compound, space group, system, observed, functional, remark, electron affinity [eV]
Bi2As2S3Te3, -, free-standing 2D crystal, -, PBE, doubtful, 5.41
ZrO2, P42/nmc, "(100) surface, 10.8 Å film", ZrO2 (phase not stated): electron affinity = 2.5 eV, PW91, -, 2.30
orthorhombic HfY2O5, "Cmcm, #63", "(001)-oriented surface, 10.9 Å thick film", -, PBE, -, 1.33
rhombohedral Al2NP, "R3m, #160", "(11-20)-oriented surface, 7.0 Å thick film", -, PBE, -, 3.94
monoclinic Al4InP3As2, "Cm, #8", "(010)-oriented surface, 6.0 Å thick film", -, HSE06, -, 4.74
titanium(IV) oxide(B), -, "(001)-oriented surface, 12.5 Å thick film", "TiO2 (phase not stated): electron affinity = 4.2 eV (approximate, solar cell photoanode)", PBE, -, 4.56
GeSiO4, Cmmm, "(010) surface, 9.3 Å film", -, PBE+D3, -, 5.69
wurtzite GaAs, P63mc, "(11-20) surface, 12.2 Å film", "GaAs (zincblende, F-43m): electron affinity = 4.1 eV (300 K)", LDA, -, 4.38
rhombohedral AlGaO3, "R-3, #148", "(11-20)-oriented surface, 9.8 Å thick film", -, HSE06@PBE, -, 4.34
rhombohedral Ca2NI, "R-3m, #166", "(11-20)-oriented surface, 5.6 Å thick film", -, RPBE, -, 2.39
trigonal WSSe, "P-3m1, #164", "free-standing 2D crystal, 3-layer stack", -, LDA, doubtful, 4.59
rhombohedral GaHgScO4, "R3m, #160", "(11-20)-oriented surface, 8.3 Å thick film", -, LDA, -, 4.91
orthorhombic dirubidium trisulfide (Rb2S3), "Cmc21, #36", "(100)-oriented surface, 7.6 Å thick film", -, PBE+D3(BJ), -, 2.24
Ca2NCl, R-3m, "(11-20) surface, 10.9 Å film", -, PBE, -, 1.66
monoclinic Pt2Sn2S3Se5, "Pm, #6", "free-standing 2D crystal, 2-layer stack", -, HSE06@PBE, doubtful, 4.65
monoclinic GeSiN2O, "P21, #4", "(100)-oriented surface, 14.4 Å thick film", -, PBE0@PBE, -, 2.98
Pt2Se3Te, P3m1, "sheet, 1 layer", -, PBE, doubtful, 4.83
orthorhombic ruthenium(IV) sulfide (RuS2), "Pnnm, #58", "(001)-oriented surface, 9.0 Å thick film", -, r2SCAN, -, 4.83
GeSi2, C2/m, "(001) surface, 19.2 Å film, hydrogen-capped", -, PBE, -, 3.71
double perovskite strontium magnesium tungstate, "I4/m, #87", "(100)-oriented surface, 8.3 Å thick film", -, PBE, -, 3.53
trigonal ZnCdO2, "P3m1, #156", "(11-20)-oriented surface, 10.1 Å thick film", -, LDA, -, 5.49
monoclinic carborundum (SiC), "C2/m, #12", "(100)-oriented surface, 10.0 Å thick film", "SiC (4H, P63mc): electron affinity = 3.7 eV (approximate)", PBEsol, -, 3.61
orthorhombic Ge3Si2C, "Imm2, #44", "(100)-oriented surface, 9.1 Å thick film", -, revPBE, -, 4.65
InGaS2, R3m, "sheet, 2 layers", -, HSE06@PBE, doubtful, 4.51
Li3PS4, I-42m, "(100) surface, 5.5 Å film", -, PW91, -, 2.73
In3AlGa2S3Se3, Cm, "sheet, 1 layer", -, PBE+D3(BJ), doubtful, 4.26
trigonal ZnMgO2, "P3m1, #156", "(11-20)-oriented surface, 6.6 Å thick film", -, HSE06@PBE, -, 3.37
rhombohedral InScY2N4, "R-3m, #166", "(11-20)-oriented surface, 6.8 Å thick film", -, PBE, -, 2.56
w-BN, P63mc, "(10-10) surface, 11.1 Å film", "BN (cubic, F-43m): electron affinity = -0.3 eV", PBE, -, 2.60
monoclinic GaIn3N4, "Cm, #8", "(010)-oriented surface, 5.2 Å thick film", -, PBEsol+D3(BJ), -, 4.74
anosovite-type tritantalum pentanitride, -, "(001)-oriented surface, 10.2 Å thick film", -, PBEsol, -, 3.59
rhombohedral ScSbSe2Te, "R3m, #160", "free-standing 2D crystal, 1-layer", -, LDA, doubtful, 5.21